Calculated properties

When NbRhPb in F4̄3m is calculated with RPA@r²SCAN, the formation energy is -0.23 eV per atom. When Ta2W3V4 in P-3m1 is calculated with GGA-PBEsol, the formation energy is -0.04 eV per atom. We ran GGA-PBEsol on LiLu2RuO6 in P21/c and found that its formation energy is -2.52 eV per atom. We ran HSE on Pb₄ZnS₄Te in Imm2 and found that its formation energy is -0.38 eV per atom. When Cs₈AsPI₂ in C2/m is calculated with PET-OMat-S (machine-learned potential), the formation energy is -0.70 eV per atom. We ran r²SCAN on IrTiCu₆ in P4/mmm and found that its formation energy is 0.08 eV per atom. When CsRbTe in P4/nmm is calculated with LDA (remark: doubtful: it includes the strain energy of another functional's geometry), the formation energy is -1.02 eV per atom. When AuMgCuZn in F-43m is calculated with r²SCAN, the formation energy is -0.22 eV per atom.